First-principles data

PBEsol predicts that YSc2N3 in P-3m1 (+2% uniaxial strain along [0001]) has an energy relative to the unstrained cell of 5.487 meV/atom and a uniaxial stress, positive in tension of 7.321 GPa.

spline MEAM (force field) gives R8 Si (-2% (0001) biaxial strain) (remark: doubtful: this method may have relaxed the cell to another structure than the given one) an energy relative to the unstrained cell of 16.46 meV/atom and a mean in-plane stress, positive in tension of -7.533 GPa.